Calculated properties

We ran r²SCAN with HSE06 band edges on a film of crystalline Zr3HfN4 on a-Al2O3 (remark: a learned potential made the glass; doubtful) and found that its Schottky barrier height for holes is 3.307 eV.
We ran r²SCAN with HSE06 band edges on a film of TiSi on a-ZrO2 (remark: a learned potential made the glass; doubtful) and found that its Schottky barrier height for holes is 4.023 eV.
We ran r²SCAN with HSE06 band edges on a film of crystalline Ag3Cu on a-ZrO2, interfacial oxygen 4.5 nm⁻² (remark: a learned potential made the glass; doubtful) and found that its Schottky barrier height for holes is 2.04 eV.
We ran r²SCAN with HSE06 band edges on crystalline Ni3Ti on amorphous HfSiO4 with 2 O/nm² between them (remark: a learned potential made the glass; doubtful) and found that its Schottky barrier height for holes is 3.964 eV.
When monolayer PbI2 on Al(111) is calculated with r²SCAN+rVV10 with HSE06 band edges (remark: this method failed a lab check: a barrier's change between two contacts, against spectra), the Schottky barrier height for holes is 2.657 eV.
We ran r²SCAN with HSE06 band edges on a film of Hf3Re on a-SiO2 (remark: a learned potential made the glass; doubtful) and found that its Schottky barrier height for holes is 5.637 eV.
When amorphous Ta2O5 on GaN is calculated with r²SCAN with hybrid band edges (remark: a learned potential made the glass), the hole injection barrier is 1.17 eV.
We ran r²SCAN with HSE06 band edges on a film of largely disordered PbTi on a-Al2O3 (remark: a learned potential made the glass; doubtful) and found that its Schottky barrier height for holes is 4.778 eV.